formula	space group	system	theory	substitution energy [eV]
Y₆Zn₅Sn	C2/m	Ni incorporated on the Zn sublattice (site 2 of 3), site fraction 1/10	HSE06	0.20